1. Co4WTi5(110) (space group #123), 6.4-Å-thick slab: r²SCAN+rVV10 work function 4.46 eV
2. Au2CuTe4(110) (space group #12), 7.9-Å-thick slab: AM05 work function 4.70 eV
3. Al3IrRu2Sc3(10-10) (space group #189), 5.9-Å-thick slab: N12 work function 3.37 eV
4. FePSe(001) (space group #14), 5.3-Å-thick slab: r²SCAN work function 5.02 eV
5. WTi2(110) (space group #139), 11.3-Å-thick slab: r²SCAN+SOC work function 4.61 eV
6. TiMnFeAl (space group F-43m), (110) surface, 8.2 Å film: GGA-PBEsol (remark: doubtful) work function 4.63 eV
7. AlW, film, in (001) orientation,, around 11 angstroms thick, outermost aluminum swapped out for nickel: GGA-PBEsol work function 4.26 eV
8. Zn2AgPd8(100) (space group #12), 13.1-Å-thick slab: HSE work function 4.66 eV
9. Ti2HfSi2(101) (space group #127), 10.5-Å-thick slab: N12 work function 3.45 eV
10. Nb6CN2 (space group P-31m), (10-10) surface, 9.2 Å film: vdW-DF3-opt2 work function 3.89 eV
11. AgSrBa2(010) (space group #62), 11.1-Å-thick slab: r²SCAN+SOC work function 2.33 eV
12. AlCu2Ta(110) (space group #123), 8.1-Å-thick slab: TM work function 4.42 eV
13. Mo6W(001) (space group #139), 11.0-Å-thick slab: optB88-vdW work function 3.29 eV
14. MgAg3Zn3 (space group P63/m), (0001) surface, 9.0 Å film: r²SCAN+D4 work function 4.49 eV
15. Cu4Ag2Ni(11-20) (space group #160), 5.3-Å-thick slab: HSE (remark: doubtful) work function 4.14 eV
16. CaTi2N3 (space group Immm), (100) surface, 9.9 Å film: GGA-PBEsol work function 2.47 eV
17. WNbO4(110) (space group #109), 7.3-Å-thick slab: GGA-PBEsol work function 4.88 eV
18. Pt2FeZr5(100) (space group #55), 3.6-Å-thick slab: GGA-PBEsol work function 3.18 eV
19. AlRu3Sc2(010) (space group #65), 6.6-Å-thick slab: r²SCAN work function 4.39 eV
20. Sb3Te2Se2(010) (space group #12), 10.7-Å-thick slab: r²SCAN (remark: doubtful) work function 4.47 eV
21. Sn2Pd3Mg2(11-20) (space group #160), 4.5-Å-thick slab: GGA-PBEsol work function 4.10 eV
22. LaSbP2(010) (space group #8), 15.9-Å-thick slab: GGA-PBEsol work function 4.26 eV
23. Ag2Au6Ge(010) (space group #65), 7.0-Å-thick slab: GGA-PBEsol work function 5.02 eV
24. AgCuZn2 (space group R-3m), (11-20) surface, 6.9 Å film: r²SCAN work function 4.27 eV
25. La2Ni2AsP (space group P-6m2), (11-20) surface, 8.1 Å film: r²SCAN work function 3.22 eV
26. Au7Ag5 (space group C2/m), (010) surface, 13.0 Å film: r²SCAN+D3(BJ)+SOC work function 4.72 eV
27. Zn3PtCa(110) (space group #63), 5.1-Å-thick slab: r²SCAN work function 3.92 eV
28. half-Heusler PbPtHf(110), 6.8-Å-thick slab: vdW-DF-C09 work function 4.27 eV
29. Ta3TiC4 (space group R-3m), (11-20) surface, 6.2 Å film: optPBE-vdW work function 4.41 eV
30. Rh4Ir5(001) (space group #71), 11.4-Å-thick slab: r²SCAN work function 5.53 eV
31. Al5Se8, film, in (001) orientation,, ~10 Å thick: HSE work function 6.04 eV
32. In2RhLa(001) (space group #63), 15.8-Å-thick slab: r²SCAN work function 4.03 eV